DFT results

LiBaPb3 (space group I4mm, No. 107) was studied in PBEsol, where its electrical resistivity of a square nanowire 8 nm wide at 300 K equals 36.0 μΩ-cm.

Within r²SCAN, Ca2WO2N2 (space group Imma, No. 74) is found to have a density of 5.46 g/cm³, an energy above the lowest-energy combination of other phases of 82 meV atom⁻¹ and a cohesion energy of 5.87 eV/atom.